DFT results

PBE0-D3(BJ) predicts that the gas-phase reaction Pd(PF3)4 → Pd(PF3)3 + PF3 has a d(Pd-P) to the leaving ligand in the reactant of 2.268 Å, a sum of Wiberg-Mayer bond orders to the leaving ligand of 0.48, a relaxed force constant (1/compliance constant) of the scissile bond of 136 N/m, a QTAIM charge of the leaving ligand in the reactant of 0.06 e and an electronic dissociation energy to unrelaxed fragments of 130 kJ/mol.